Task: estimate the HSE06 result for Al on Si's site next to B on Si's site in 4H-SiC (P63mc) (4H polytype, charge -1, spin 1/2, on the hexagonal site of Si and the quasi-cubic site of Si, about Cs symmetry, nucleus: C with 1 B at 1.60 Å, 2 Si at 1.86 to 1.87 Å and 1 Al at 2.02 Å, 3.19 Å from the atom with the most spin).
Answer: A(¹³C) principal value (smallest in magnitude) 8.34 MHz, principal ¹³C hyperfine coupling constant of intermediate magnitude 9.13 MHz, largest-magnitude principal value of the ¹³C hyperfine tensor 26.4 MHz and core-polarization contribution to the ¹³C isotropic hyperfine coupling constant -6.49 MHz

Task: estimate the r2SCAN on HSE06 geometries result for Mg on Ga's site next to Mn on Ga's site in wurtzite GaN (P63mc) (charge +1, spin 1, about Cs symmetry, nucleus: Ga with 4 N at 1.93 to 2.05 Å, 3.19 Å from the atom with the most spin).
Answer: ⁶⁹Ga quadrupolar coupling constant CQ 27.3 MHz and N↑ − N↓ in the atom's Voronoi cell 0.008 electrons

Task: estimate the ωB97X-D3(BJ) result for an intermediate of the gas-phase reaction Hf(CH3O)(MeCp)2(CH3) + HOSiH2OSiH2OH → Hf(OSiH2OSiH2OH)(CH3O)(MeCp)(CH3) + MeCpH (singlet, whose only reacting bonds are the old H-O and the new H-C; path: direct proton transfer from the second OH; second reactant: a molecular model of a pair of neighbouring silanols; surface modeled: silica; MeCpH: 1-methylcyclopentadiene).
Answer: Hf–O separation for the bond created by the reaction 3.19 Å, Mayer bond order (MBO) of the Hf–O bond created during the reaction 0.07, H–C separation for the bond created by the reaction 1.11 Å, Mayer bond order (MBO) of the H–C bond created during the reaction 0.91, H–O separation for the bond created by the reaction 3.45 Å and Mayer bond order (MBO) of the H–O bond created during the reaction 0.00

Q: What does r2SCAN give for an O atom (bonded to 2 In and 2 Zn; 3.38 Å from the defect) at an O vacancy holding one H (charge -1; as H on metal; the missing O was bonded to 1 In, 1 Ga and 2 Zn; nearest metals Ga at 1.7 Å, Zn at 1.9 Å, In at 2.1 Å, Zn at 2.2 Å and Zn at 3.4 Å) in amorphous InGaZnO₄ cooled from the melt at 270 K/ps (remark: not checked against measurements; a learned potential made the glass; metals trap two of the electrons, and in HSE06 such forms are almost never as stable as charge +1; without the cell's charged background, about 0.2 eV higher per unit of positive charge; with the core hole its sign may differ)?
A: The initial-state oxygen 1s core-electron binding energy minus its mean value in the film without defects is -0.51 eV and the O 1s binding energy shift without final-state effects, relative to the same atom in the absence of the defect is -0.05 eV.

Q: What does PBE0-D3(BJ)/SMD//B3LYP-D4 with no outer waters give for the aqueous conversion of [ReO3(C4H5O6)(H2O)] (distorted octahedral, singlet, ligand bound by 1 alcohol O and 1 carboxyl O, protonated at alcohol O and carboxyl O ×2) to [ReO3(C4H5O6)] (trigonal bipyramidal, singlet, ligand bound by 1 alcohol O and 1 alcohol OH, protonated at carboxyl O ×2 and coordinated alcohol O) (balanced by liquid water; ligand, in any protonation state: L-tartrate) (remark: not checked against measurements)?
A: The ΔG⦵ at 25 °C is -7.8 kJ/mol.

Task: estimate the PBEsol result for a single Ni adatom at a close-packed step of W(110).
Answer: step-foot site energy referenced to the terrace -0.434 eV

Q: What does PBEsol on HSE06 geometries give for a pair made of a substitutional Au atom and a substitutional Te atom (Au_Si–Te_Si) in Si (0 charge state, S = 1/2, symmetry close to Cs)?
A: The total spin population on the Au atoms is 0.16 electrons, the total spin population on the Si atoms is 0.83 electrons and the total spin population on the Te atoms is 0.01 electrons.

Task: estimate the r2SCAN result for an O atom (bonded to 3 Ga at 1.84 to 1.93 Å) (the higher in coupling of 2 such) in non-crystalline Ga-Zn oxide of metal composition Ga:Zn = 2:1 (quenched sample no. 5, free of defects) (remark: such values missed their lab check; a learned potential made the glass).
Answer: ¹⁷O QCC (C_Q) 5.81 MHz and asymmetry ηQ of the quadrupole coupling tensor 0.40

Q: What does transition-state theory on r2SCAN+rVV10 with PBEsol's prefactor give for a single Cu adatom at a close-packed step of Nb(110) (remark: this method missed its lab check on barriers; the program warned about an electronic state; the slab's magnetism may be an artefact; the prefactor is assumed, and may be tenfold off)?
A: The kex,down per path (T = 25 °C) is 1.4 s⁻¹, the kex,down per path (T = 100 °C) is 350 s⁻¹, the kex,down per path (T = 250 °C) is 190000 s⁻¹ and the kex,down per path (T = 400 °C) is 6.4e+06 s⁻¹.

Task: estimate the HSE06 on r2SCAN geometries result for an O atom (bonded to 3 In; 2.97 Å from the defect) at an O vacancy holding one H (charge +1; as H on metal; the missing O was bonded to 1 In and 2 Ga; nearest metals Ga at 1.9 Å, Ga at 2.2 Å, In at 2.8 Å, In at 3.4 Å and In at 3.5 Å) in In-Ga-Zn oxide (amorphous, 3:1:1 metal atomic ratio) (remark: such values missed their lab check; a learned potential made the glass).
Answer: ¹⁷O QCC (C_Q) 4.77 MHz

Q: What does r2SCAN ΔSCF give for the O atom (of those within 4 Å) whose 1s level changes most at an O vacancy holding one H (charge +1) in amorphous In-Ga-Zn oxide (In:Ga:Zn = 2:3:1) (remark: not checked against measurements; a learned potential made the glass; without the cell's charged background, about 0.2 eV higher per unit of positive charge; some sites include a lasting rearrangement of the glass)?
A: The avg. ΔBE(O 1s) (24 sites, vs. mean O BE of the defect-free film) is 0.14 eV, the O 1s core-level binding energy shift relative to the O average in the defect-free film (minimum over 24 sites) is -0.44 eV, the O 1s core-level binding energy shift relative to the O average in the defect-free film (maximum over 24 sites) is 0.85 eV, the O 1s core-level binding energy shift relative to the O average in the defect-free film, averaged over the 3 sites bonded to 2 Ga and 1 Zn is 0.24 eV, the O 1s core-level binding energy shift relative to the O average in the defect-free film, averaged over the 3 sites bonded to 2 In and 1 Ga is 0.07 eV and the O 1s core-level binding energy shift relative to the O average in the defect-free film, averaged over the 3 sites bonded to 2 In and 2 Ga is 0.04 eV.

Task: estimate the PBEsol at r2SCAN's lattice result for Sn on In's site next to interstitial H in CuAu-I ordered InGaAs2 (P-4m2) (In and Ga in alternate (001) planes (the real alloy is mostly random), charge 0, Cs symmetry, local vibrational mode: the highest of 3, mainly a stretch of Sn-H).
Answer: harmonic mode frequency ω (64-site supercell, Brillouin zone sampled at one point) 1374 1/cm

Task: estimate the r2SCAN result for a Zn atom (bonded to 5 O; 3.78 Å from the defect) at an O vacancy holding two H (charge 0; as two H on metals; the missing O was bonded to 4 Zn; nearest metals Zn at 2.0 Å, Zn at 2.1 Å, Zn at 2.4 Å, Zn at 2.8 Å and Zn at 2.9 Å) in non-crystalline Ga-Zn oxide of metal composition Ga:Zn = 1:5 (remark: not checked against measurements; a learned potential made the glass; includes a lasting rearrangement of the glass; with the core hole its sign may differ).
Answer: initial-state zinc 1s core-electron binding energy minus its mean value in the film without defects -0.17 eV and Zn 1s binding energy shift without final-state effects, relative to the same atom in the absence of the defect 0.21 eV

Task: estimate the r2SCAN with half a core hole result for an O atom (neighbours Zn at 1.95 Å (which has 4 O), Zn at 1.97 Å (4 O), In at 2.17 Å (5 O), In at 2.48 Å (6 O)) in amorphous In-Zn oxide (In:Zn = 1:2) (defect-free, quenched sample 6, 1 eV broadening, energy scale calibrated to ZnO's measured peak) (remark: not checked against measurements; a learned potential made the glass).
Answer: O K-edge absorption intensity at the top of peak 1 of 2 (as a cross section) 0.94 Mb and oxygen K-edge photoabsorption cross section at peak 2 of 2 0.94 Mb

Q: What does r2SCAN+rVV10 give for anatase TiO₂ with boron replacing 3 of the titanium atoms and 1 boron interstitial in every 16 formula units (lowest-energy configuration found, zero stress, space group P1, axes of the ideal anatase cell with a ≤ b) (remark: not checked against measurements; includes local shifts around the defects)?
A: The average polar displacement of Ti along a is 0.016 Å, the mean Ti polar displacement ⟨ub⟩ is 0.033 Å, the c component of the average Ti polar displacement is 0.005 Å and the ionic dipole moment per unit volume from formal charges is 12.2 μC/cm2.

Task: estimate the r2SCAN+rVV10//rev-vdW-DF2 result for the reaction AlH2(EtCp)* → AlH(EtCp)* + H* on Al/Ru-terminated RuAl(110) (remark: the same calculation in rev-vdW-DF2 missed its lab check; an adsorbate's ring lies on the surface, and has nearly left its metal; the slab's lower magnetic state isn't used; the top lies below the separated reactants or products).
Answer: reaction barrier measured from the adsorbed reactant 0.03 eV